Computed values

compound; space group; theory; harmonic average of the effective mass of holes over crystal directions [m_e]; arithmetic mean of the Voigt and Reuss shear moduli [GPa]; Young's modulus E in the Hill approximation [GPa]; Poisson's ratio from the Hill-averaged bulk and shear moduli; longitudinal acoustic velocity (polycrystalline average) [km/s]
K2AgTlI4; P2/m; PBEsol; 1.130; 6.47; 16.85; 0.302; 2.166